DFT results

We ran rev-vdW-DF2 on the reaction N2H4* → 2 NH2* on Ru(0001) precovered with 2.9 tmm per nm² (1.02 nm² cell, tmm: trimethylenemethane) and found that its N-N distance in the transition state (breaking bond) is 1.86 Å, its magnitude of the transition state's imaginary frequency (rigid slab) is 400 cm-1, its net Bader charge on the adsorbate in the transition state is -0.12 e and its zero-point correction to the forward barrier is -0.11 eV.

When α-Ga2O3 (R-3c) with Ti on 1.56% of the Ga sites (6.5×10²⁰ cm⁻³) (periodic array of neutral dopants, at the undoped r2SCAN lattice, site symmetry 1, no spin-orbit coupling) is calculated with LAK on r2SCAN geometries (remark: not checked against measurements; another form is close in energy, and other methods may prefer it), the calculated mean energy of the majority-spin Ti d level in the gap (above the valence band edge) is 3.83 eV, the calculated bottom of the majority-spin Ti d level in the gap (above the valence band edge) is 3.83 eV, the calculated top of the majority-spin Ti d level in the gap (above the valence band edge) is 3.83 eV, the filling of the majority-spin Ti d level in the gap is 100 % and the share on Ti of the majority-spin Ti d level in the gap is 88 %.